r²SCAN gives LaTaO$_4$ (P2/c) a bulk modulus of 147 GPa.
PET-OMAD-S (machine-learned potential) predicts that HfTi$_4$ZrN$_6$ (P4/mmm) has a C$_{44}$ of 111.7 GPa, an isotropic Poisson ratio (VRH) of 0.249, a speed of sound (longitudinal, polycrystalline) of 7.785 km/s, a polycrystalline shear wave velocity of 4.497 km/s and a Debye temperature from elastic constants of 685.7 K.
MACE-MPA-0 (machine-learned potential) predicts that V$_2$MoCr (Fm$\bar{3}$m) has a speed of sound (longitudinal, polycrystalline) of 6.618 km/s, a polycrystalline shear wave velocity of 2.968 km/s and a Debye temperature from elastic constants of 418.7 K.
GGA-PBEsol predicts that In$_2$GaSb$_3$ (P3m1) (remark: without LO-TO splitting) has a highest phonon wavenumber at q = 0 (without LO–TO splitting) of 202 cm^-1.
GGA-PBEsol predicts that Ta$_5$Pt (Cmmm) has a bulk modulus of 230 GPa.
LDA predicts that YBiO$_4$ (I4$_1$/amd) has a calculated smallest direct gap of 0.957 eV.
GGA-PBEsol gives Hf$_4$AuZn (Cmmm) (remark: without LO-TO splitting) a highest phonon wavenumber at q = 0 (without LO–TO splitting) of 163 cm^-1.
HISS predicts that ScTa$_2$Ru$_3$ (P4/mmm) has a mean atomic volume of 16 Å³ per atom.
r²SCAN gives CsNaPbF$_6$ (P312) a lowest zone-centre optic mode frequency (negative when imaginary) of 48.44 cm^-1, an ε$_∞$ (isotropic average) of 1.963, a mean long-wavelength refractive index of 1.401 and a birefringence n$_∥$ − n$_⊥$ relative to the optic axis of -0.005.
LDA gives SrTe (P6$_3$/mmc) (remark: without LO-TO splitting) a highest phonon wavenumber at q = 0 (without LO–TO splitting) of 169 cm^-1.
PET-OMat-S (machine-learned potential) predicts that TiNiSi$_4$ (R$\bar{3}$m) has a lowest zone-centre optic mode frequency (negative when imaginary) of 158.9 cm^-1.
r²SCAN predicts that β-Li$_3$Sb (+2% biaxial strain in the (001) plane) has a strain energy of 2.194 meV atom⁻¹ and an average in-plane normal stress (+ tensile, − compressive) of 0.914 GPa.
r²SCAN predicts that LaAuSO$_2$ (P2$_1$) (-2.4% biaxial strain in the (001) plane) has a strain energy of 6.936 meV atom⁻¹ and an average in-plane normal stress (+ tensile, − compressive) of -2.328 GPa.
HSEsol gives MgCd$_3$SeTe$_3$ (Pm) (on the lattice of MgCd3STe3) a calculated E$_{gap}$ of 1.4 eV.
GGA-PBEsol gives Sr$_2$PbS$_3$ (P$\bar{3}$m1) a heat of formation of -1.7 eV atom⁻¹.
rVV10 predicts that In$_2$PbGeTe$_2$ (Cm) (+2% biaxial strain in the (001) plane) has a longest Ge–neighbour distance in the first coordination sphere of 2.791 Å and an ε$_{zz}$ (z normal to the (001) plane) of -1.346 %.